formula, system, theory, remark, E_seg relative to a substitutional site in bulk Cu (negative if bound) [eV]
S at the Σ9 (221)[1-10] symmetric tilt grain boundary in fcc Cu, "substituting for Cu 3.4 Å from the boundary plane, one solute atom per 0.77 nm²", r2SCAN, this method missed its lab check, 0.00